{"compound": "ZrSc2Pt3Pd3In3", "space_group": "Imm2", "system": "-1% biaxial strain in the (100) plane", "method": "r²SCAN", "longest Pt–neighbour distance in the first coordination sphere [Å]": 2.864, "lattice strain perpendicular to the (100) planes [%]": 1.004}
{"compound": "TaPt5", "space_group": "C2/m", "system": "-3% biaxial strain in the (001) plane", "method": "r²SCAN", "longest Pt–neighbour distance in the first coordination sphere [Å]": 2.964, "lattice strain perpendicular to the (001) planes [%]": 4.056}
{"compound": "Fe2Pd4CuPt", "space_group": "Cmmm", "system": "at 12 GPa", "method": "r²SCAN", "longest Pt–neighbour distance in the first coordination sphere [Å]": 2.706, "ΔV/V [%]": -5.358}
{"compound": "B19 VPt", "system": "+1.6% uniaxial strain along [010]", "method": "r²SCAN", "longest Pt–neighbour distance in the first coordination sphere [Å]": 2.788, "mean ε_trans [%]": -0.342}